- a Si dangling bond (backed by two O and one Si) near the interface of SiO2 on Si(001) (model 2), 0.9 Å into the amorphous SiO2 from interface 1, total charge 0, reaction: Si-H + HF → Si-F + H2: RPBE (remark: one path at one site in one model; the reactants have a lower arrangement; not checked against measurements) E(initial) w.r.t. isolated passivated site (q = 0) + gas-phase HF 0.34 eV
- N3≡Ga• dangling bond near the Si3N4/GaN polar-face interfaces, 0.6 Å into the GaN from interface 1, the Ga face, (0001), of GaN against Si3N4, total charge 0, reaction: among the atoms of Ga-H + HF, a step that breaks Ga-H, Ga-F, Si-F and N-H and forms Ga-F and H-H: r2SCAN (remark: one path at one site in one model; not checked against measurements) E(initial) w.r.t. isolated passivated site (q = 0) + gas-phase HF -0.80 eV, energy of the final state with respect to the neutral passivated site alone and a free HF molecule -0.34 eV, reaction energy referenced to isolated reactants, with the products fully separated -1.10 eV